DFT results

Compound & Space group & System & Method & Result \\
\hline
Sc4Ir7Co & C2/m, #12 & - & PBE & DOS within ~0.4 eV of EF 0.837 states/eV per atom \\
Al4P3As & Amm2, #38 & - & PBEsol & hole effective mass (harmonic mean over directions) 0.318 mₑ; Voigt–Reuss–Hill shear modulus 44.22 GPa; Hill Young's modulus EH 112.7 GPa; polycrystalline Poisson's ratio ν (Hill average) 0.274; calculated Vickers hardness (empirical relation) 6.677 GPa \\
IrPtAl2 & P4/mmm, #123 & +3% biaxial strain in (001), no Poisson relaxation & PBE & DOS within ~0.2 eV of EF 0.278 states/eV per atom; ⟨vF⟩ 7.556 10⁵ m/s; strain energy 33.73 meV/atom; mean in-plane stress σ∥ (positive = tensile) 11.68 GPa \\
In2GaScSb4 & P3m1, #156 & - & PBEsol & crystal density 5.186 g/cm^3; mean nearest-neighbour (NN) spacing 2.763 Å; lattice constant a 4.522 Å; cell length c 15.03 Å; average Sb-site bond length (4 nearest neighbors) 2.787 Å \\